When Ru<sub>2</sub>ZrHfN<sub>4</sub> (P2/m) is calculated with hybrid DFT (HSE06), the calculated band gap is 1.56 eV.
When SnCdCuAgS<sub>4</sub> (I-4) is calculated with hybrid DFT (HSE06), the calculated band gap is 1.17 eV.
We ran r2SCANh on Hg3 S1 Se1 Te2 Zn1 (P3m1) (1/1 SL) and found that its calculated band gap is 0.25 eV.
When SnAlTi<sub>6</sub> (P-6m2) (1/1 SL) is calculated with WC, the calculated band gap is 0.00 eV.
We ran hybrid DFT (HSE06) on LuY (P-6m2) (1/1 SL) and found that its calculated band gap is 0.00 eV.
We ran PBEsol+DMFT on Pt<sub>2</sub>Nb (Immm) and found that its calculated band gap is 0.00 eV.
We ran TASK on Mg<sub>4</sub>Hg<sub>2</sub>S<sub>2</sub>Te<sub>3</sub>Se (Cm) and found that its calculated band gap is 1.30 eV.
When Ga<sub>2</sub>CuAgSe<sub>2</sub>Te<sub>2</sub> (C2) is calculated with hybrid DFT (HSE06), the calculated band gap is 1.22 eV.
We ran optB88-vdW on ZrHfSc<sub>2</sub>N<sub>4</sub> (P4/mmm) (2/2 SL) and found that its calculated band gap is 0.00 eV.
When Cd<sub>2</sub>MgCaSrBaSb<sub>2</sub>As<sub>2</sub> (Cm) (1/1 SL) is calculated with Hartree-Fock, the calculated band gap is 5.57 eV.
When ZrTiSe2S2 (P2/m) (2 + 2 superlattice) is calculated with r2SCAN+D3(BJ), the calculated band gap is 0.24 eV.
We ran hybrid DFT (HSE06) on NbTiC (P3m1) (3/3 SL) and found that its calculated band gap is 0.00 eV.